DFT results

[r2SCAN+rVV10] perovskite phase of GdScO₃, (001) film at -2% biaxial strain, space group P21/m (remark: not checked against measurements): mean distance between gadolinium and its coordinating neighbours = 2.350 Å, min. Gd bond length = 2.230 Å, effective co-ordination number of gadolinium = 6.1, largest gadolinium shift from the ideal position = 0.38 Å, mean distance between scandium and its coordinating neighbours = 2.077 Å, min. Sc bond length = 2.044 Å